formation of Al(CH3CH(CH2)CH3)2Cl* and Ti(CH3)Cl2* from Al(CH3CH(CH2)CH3)2* and Ti(CH3)Cl3* on the Al termination of γ-TiAl(110) by harmonic transition-state theory on RPBE//rev-vdW-DF2 (remark: may include the slab's own magnetism; only an estimate, as no saddle converged) -> log10 of the reverse rate constant in s⁻¹ at 300 °C, per site at unit coverages 10.1
PH2* → PH* + H* on the Si-terminated (10-11) surface of hexagonal MoSi2 by harmonic transition-state theory on rev-vdW-DF2 (remark: this method missed its lab check on barriers; the saddle is mainly another motion than the bond's breaking) -> log10 of the reverse rate constant in s⁻¹ at 300 °C, per site at unit coverages 6.4
the reaction Ir(MeCp)(chd)* + O* → Ir(cyclo[C(CH2)CHCHCHCH])(chd)* + OH* on Ir(211), chd: 1,3-cyclohexadiene by harmonic transition-state theory on rev-vdW-DF2 (remark: this method missed its lab check on barriers; a pose with a barely broken bond is lower) -> log10 of the reverse rate constant in s⁻¹ at 300 °C, per site at unit coverages -12.8
the reaction NH3* + O* → NH2* + OH* on Al/Co-terminated CoAl(110) by harmonic transition-state theory on RPBE//rev-vdW-DF2 -> log10 of the reverse rate constant in s⁻¹ at 300 °C, per site at unit coverages 8.5